First-principles data

HgLiNaTe2 (space group P-4m2) by DFT-PBEsol -> volume 30 Å3/atom
CNb2P2Ta (space group Cm) by AM05 -> DOS within ~0.2 eV of E_F 0.594 states/eV per atom
AlCoCu (space group P3m1) by DFT-r2SCAN -> density of states at the Fermi level 0.381 states/eV per atom, average band velocity magnitude at E_F 4.956 10⁵ m/s, spin polarization near E_F -4.81 %, largest local magnetic moment (spin contribution) 1.479 Bohr magnetons
WC-type CV by DFT-r2SCAN -> DOS within ~0.2 eV of E_F 0.355 states/eV per atom, average band velocity magnitude at E_F 3.703 10⁵ m/s, spin polarization near E_F 8.69 %, largest local magnetic moment (spin contribution) 0.784 Bohr magnetons
C2GeW (space group P3m1) by DFT-PBE -> enthalpy of formation 0.6 eV atom⁻¹
AlBN2 (space group P3m1), at 6 GPa by rev-vdW-DF2 -> length of lattice vector a 2.764 Å, c-axis lattice parameter 13.86 Å, ρ 3.576 g/cm3, mean distance to the closest neighbouring atom 1.659 Å, shortest Al–neighbor distance in the first coordination shell 1.796 Å, distance from Al to its farthest first-shell neighbor 1.867 Å
PtSiZr (space group P4222), +0.5% uniaxial strain along [100] by DFT-PBEsol -> DOS within ~0.4 eV of E_F 0.690 states/eV per atom, energy relative to the unstrained structure 0.110 meV/atom, uniaxial normal stress (compression negative) 0.397 GPa
Bi5SbSe6 (space group P3m1) by GFN1-xTB (tight binding) -> volume 27 Å3/atom